DFT results

[LDA] RbIrTe2 in R-3m, (11-20) surface, 8.2 Å film: VBM depth below vacuum = 3.47 eV
[GGA-PBEsol] CoAuIn3 in No. 156: density of states within about 0.2 eV of the Fermi energy = 0.330 states/eV per atom, arithmetic mean of the Voigt and Reuss shear moduli = 41.84 GPa, VRH Young's modulus = 110.8 GPa, elastic constant C11 = 150.7 GPa, elastic constant C12 = 83.82 GPa, elastic constant C13 = 71.02 GPa
[HSE] BiSb3Te6, (010) film, about 8 Å thick (on the ordered crystal's own axes), with Se for the outermost Te (remark: doubtful): computed direct band gap = 1.145 eV
[GGA-PBEsol] SrPdSb, (11-20) film, thickness t ≈ 9 Å (ordered-cell indices): density of states within about 0.2 eV of the Fermi energy = 0.707 states/eV per atom
[optB88-vdW] La5PSe4 in No. 139, (110) face, slab thickness = 9.0 Å: density of states within about 0.2 eV of the Fermi energy = 0.459 states/eV per atom
[r²SCAN] VB in No. 141, (110) face, slab thickness = 6.3 Å: mean NN distance = 1.975 angstrom, distance between the top and bottom atomic planes of the slab = 5.170 angstrom, closest atom–atom distance = 1.753 angstrom
[HISS] Sr3Ga2Al2 in No. 12, Tl atom occupying an Al lattice site, sublattice concentration 1/8: density of states within about 0.4 eV of the Fermi energy = 0.409 states/eV per atom
[DD-r²SCANH] ordered Ga0.75Al0.25P0.375As0.625 in No. 6: computed largest energy gap near the Fermi level = 2.006 eV, computed ε(lowest unoccupied) − ε(highest occupied) = 2.006 eV